Calculated properties

a photovoltaic cell's simulation (drift-diffusion, with HSE06's gap and AMSET on r²SCAN's bands) run on MgCd2ZnSi4As8 (P-4), light: 638, lifetime: 1, gap: HSE06, bands: semilocal finished: ηPV (638 nm laser illumination) = 51.7 %, Voc under 638 nm laser irradiation = 1.29 V, short-circuit responsivity under a 638 nm laser = 494 mA/W, FF under 638 nm laser irradiation = 81 %
a photovoltaic cell's simulation (drift-diffusion, with HSE06's gap and AMSET on r²SCAN's bands) run on CuMg2InTe4 (No. 121), light: 638, lifetime: 1, gap: HSE06, bands: semilocal finished: ηPV (638 nm laser illumination) = 48.5 %, Voc under 638 nm laser irradiation = 1.17 V, short-circuit responsivity under a 638 nm laser = 493 mA/W, FF under 638 nm laser irradiation = 84 %
a photovoltaic cell's simulation (drift-diffusion, with HSE06's gap and AMSET on r²SCAN's bands) run on chalcopyrite CdSiAs2, light: 638, lifetime: 1, gap: HSE06, bands: semilocal finished: ηPV (638 nm laser illumination) = 42.9 %, Voc under 638 nm laser irradiation = 1.02 V, short-circuit responsivity under a 638 nm laser = 509 mA/W, FF under 638 nm laser irradiation = 83 %
a photovoltaic cell's simulation (drift-diffusion, with HSE06's gap and AMSET on r²SCAN's bands) run on Cu10In4Ga5AlS20 (No. 1) finished: ηPV (638 nm laser illumination) = 55.0 %, FF under 638 nm laser irradiation = 81 %, short-circuit responsivity under a 638 nm laser = 500 mA/W, Voc under 638 nm laser irradiation = 1.35 V